DFT results

[r²SCAN] Li2YReN4 (space group C2, #5): electron effective mass mn* (density of states) = 2.3 m₀, conduction band effective density of states Nc at room temperature = 8.6e+19 cm⁻³, gap to the next-higher conduction band = 0.23 eV, mh = 3.1 m₀, mh* (DOS) = 3.9 m₀, 300 K effective density of valence-band states NV = 1.9e+20 cm⁻³